DFT results

[HSE06 on r2SCAN geometries] cubic gallium(III) arsenide in F-43m, As replacing Ga at a full screw dislocation, Burgers vector 1/2⟨110⟩, line along ⟨110⟩, core structure: glide set, reconstructed with a double period, one defect per 16.0 Å of line (remark: the same calculation in r2SCAN missed its lab check in Si): defect–dislocation interaction energy, attraction counted as positive, Fermi energy 0.17 eV above the valence band edge = 1.29 eV, defect–dislocation interaction energy, attraction counted as positive, Fermi energy 1.16 eV above the valence band edge = 2.03 eV
[dielectric-dependent r2SCAN hybrid on r2SCAN geometries] Si in Fd-3m, O on Si's site at the 90° Shockley partial, Burgers vector 1/6⟨112⟩, line along ⟨110⟩, glide plane (111), core structure: glide set, with the single-period reconstruction, one defect per 15.4 Å of line (remark: the same calculation in r2SCAN missed its lab check): defect–dislocation binding energy for q = 0, positive for attraction = 2.64 eV
[PBEsol] hexagonal ruthenium metal in P63/mmc, Sb replacing Ru at the 1/3⟨11-20⟩(0001) edge dislocation, Burgers vector 1/3⟨11-20⟩, line along ⟨1-100⟩, glide plane (0001), one defect per 9.3 Å of line (remark: the same calculation in r2SCAN missed its lab check in other metals): segregation energy to the dislocation, sign chosen so that positive means attraction = 2.08 eV
[HSE06 on r2SCAN geometries] cubic gallium(III) phosphide in F-43m, In substituting for Ga at the Ga-core Lomer edge dislocation, Burgers vector 1/2⟨110⟩, line along ⟨110⟩, glide plane (001), core structure: 5/7 ring, one defect per 15.4 Å of line (remark: the same calculation in r2SCAN missed its lab check in Si; the crystal between the cell's cores is strongly sheared): defect–dislocation interaction energy, attraction counted as positive, Fermi energy 0.5 eV above the valence band edge = 0.51 eV, defect–dislocation interaction energy, attraction counted as positive, Fermi energy 1.59 eV above the valence band edge = 0.51 eV